First-principles data

PET-MAD-S 1.6 (machine-learned potential) predicts that Ta<sub>7</sub>Pt in I4/mmm (remark: without LO-TO splitting) has an ω<sub>max</sub>(Γ) of 166 cm-1.
r2SCAN meta-GGA gives CaZrGeO<sub>5</sub> in C2/c (biaxially strained by -1.6% in the (001) plane) (remark: without LO-TO splitting) an ω<sub>max</sub>(Γ) of 867 cm-1.
DFT (PBEsol) predicts that Nb2CSi in Imm2 (remark: without LO-TO splitting) has an ω<sub>max</sub>(Γ) of 551 cm-1.
PET-OMat-S (machine-learned potential) predicts that RbZnP in P63/mmc (remark: without LO-TO splitting) has an ω<sub>max</sub>(Γ) of 296 cm-1.
SevenNet-0 (machine-learned potential) predicts that Rb<sub>3</sub>K<sub>3</sub>OS<sub>2</sub> in Fmm2 (remark: without LO-TO splitting) has an ω<sub>max</sub>(Γ) of 331 cm-1.
r2SCAN meta-GGA gives AgBF<sub>4</sub> in Cmcm (remark: without LO-TO splitting) an ω<sub>max</sub>(Γ) of 1069 cm-1.
r2SCAN meta-GGA predicts that NaCd2AlS4 in I-42m (on the lattice of NaMg2AlS4) (remark: without LO-TO splitting) has an ω<sub>max</sub>(Γ) of 473 cm-1.
r2SCAN+D3(BJ) predicts that CoZnI<sub>3</sub>Br in P1 (remark: without LO-TO splitting) has an ω<sub>max</sub>(Γ) of 242 cm-1.
Stillinger-Weber (force field) gives Cd<sub>3</sub>HgZn<sub>2</sub>Te<sub>6</sub> in P3m1 (remark: without LO-TO splitting) an ω<sub>max</sub>(Γ) of 263 cm-1.
r2SCAN meta-GGA gives RbLaAu<sub>2</sub>Br<sub>6</sub> in R3 (lattice fixed to that of RbLaIn<sub>2</sub>Br<sub>6</sub>) (remark: without LO-TO splitting) an ω<sub>max</sub>(Γ) of 168 cm-1.
DFT-LDA gives Y<sub>2</sub>ZnGeN<sub>4</sub> in I-4 (remark: without LO-TO splitting) an ω<sub>max</sub>(Γ) of 679 cm-1.
r2SCAN meta-GGA gives Ga2AlIn2Sb5 in R3m (remark: without LO-TO splitting) an ω<sub>max</sub>(Γ) of 319 cm-1.
SevenNet-0 (machine-learned potential) predicts that MgYScAl in F-43m (remark: without LO-TO splitting) has an ω<sub>max</sub>(Γ) of 197 cm-1.
DFT (PBEsol) predicts that W<sub>4</sub>Nb<sub>7</sub>Mo in I4/mmm (lattice fixed to that of Ta<sub>4</sub>Nb<sub>7</sub>Mo) (remark: without LO-TO splitting) has an ω<sub>max</sub>(Γ) of 231 cm-1.
HSE12 gives TiNbRu<sub>2</sub> in P4/mmm (remark: without LO-TO splitting) an ω<sub>max</sub>(Γ) of 274 cm-1.
r2SCAN+D3(BJ)-ATM gives Ba<sub>2</sub>SrCl<sub>6</sub> in P-62m (strained +4.5% in shear between [1-100] and [0001]) (remark: without LO-TO splitting) an ω<sub>max</sub>(Γ) of 234 cm-1.
PET-OMat-S (machine-learned potential) gives ZnHfN<sub>2</sub> in I4<sub>1</sub>/amd (remark: without LO-TO splitting) an ω<sub>max</sub>(Γ) of 563 cm-1.
PBE0 predicts that Cs2ThBr5I in I4mm (+1.6% uniaxial strain along [100], other dimensions held) (remark: without LO-TO splitting) has an ω<sub>max</sub>(Γ) of 186 cm-1.
r2SCAN meta-GGA predicts that TlAsF<sub>6</sub> in R-3 (biaxially strained by +1.5% in the (11-20) plane) (remark: without LO-TO splitting) has an ω<sub>max</sub>(Γ) of 667 cm-1.
DFT (PBEsol) predicts that Na3LiSr2O4 in Cm (-1% biaxial strain in the (100) plane) (remark: without LO-TO splitting) has an ω<sub>max</sub>(Γ) of 473 cm-1.
r2SCAN meta-GGA gives GaAl<sub>2</sub>P<sub>3</sub> in I-4m2 (biaxially strained by +1% in the (001) plane) (remark: without LO-TO splitting) an ω<sub>max</sub>(Γ) of 452 cm-1.
r2SCAN meta-GGA gives TiSi<sub>3</sub>C<sub>4</sub> in Pmm2 (biaxially strained by +0.5% in the (001) plane) (remark: without LO-TO splitting) an ω<sub>max</sub>(Γ) of 842 cm-1.
DFT-LDA predicts that SnZrCl6 in R-3 (remark: without LO-TO splitting) has an ω<sub>max</sub>(Γ) of 328 cm-1.
DFT (PBEsol) gives Mg2ZnO3 in Cmcm (remark: without LO-TO splitting) an ω<sub>max</sub>(Γ) of 541 cm-1.
DFT (PBEsol) gives SrZrSi<sub>2</sub>O<sub>7</sub> in Cmcm (remark: without LO-TO splitting) an ω<sub>max</sub>(Γ) of 1188 cm-1.
r2SCAN meta-GGA predicts that GaB<sub>3</sub>As<sub>3</sub>Sb in Cm (remark: without LO-TO splitting) has an ω<sub>max</sub>(Γ) of 645 cm-1.
rVV10 predicts that TiPtS<sub>2</sub>Se<sub>2</sub> in P-3m1 (at a pressure of 6 GPa) (remark: without LO-TO splitting) has an ω<sub>max</sub>(Γ) of 341 cm-1.
DFT-LDA predicts that α-MgCl2 in R-3m (remark: without LO-TO splitting) has an ω<sub>max</sub>(Γ) of 359 cm-1.
HISS predicts that CaScCu<sub>2</sub>Pb<sub>2</sub> in P-3m1 (biaxially strained by +1.5% in the (0001) plane) (remark: without LO-TO splitting) has an ω<sub>max</sub>(Γ) of 216 cm-1.
DFT (PBEsol) predicts that W<sub>2</sub>TaSi<sub>6</sub> in Fmmm (remark: without LO-TO splitting) has an ω<sub>max</sub>(Γ) of 420 cm-1.
HSE06 hybrid DFT gives Mg<sub>2</sub>ZrPt<sub>4</sub>Ge in P4/mmm (remark: without LO-TO splitting) an ω<sub>max</sub>(Γ) of 325 cm-1.
SevenNet-l3i5 (machine-learned potential) predicts that Al2PTaO8 in Cmmm (remark: without LO-TO splitting) has an ω<sub>max</sub>(Γ) of 902 cm-1.